Calculated properties

- bare monoclinic HfO2(-111), surface Hf atom (bonded to 6 O, and to S of the adsorbate; 1.3 Å below the adsorbate-free surface's top heavy atom) beside reacted EtSH (split into C2H5S (on Hf) and H (on O)), coverage 0.76 per nm²: HSE06 ΔSCF on r²SCAN+rVV10 geometries (remark: its lab check passed, but had no case like this; its calibration, in a metal, may not carry over; other products may be lower; less sure for a transition metal in a compound) binding energy Eb of the hafnium 4f7/2 level with respect to the vacuum level of the surface without adsorbates (calibrated to one measured line) 21.35 eV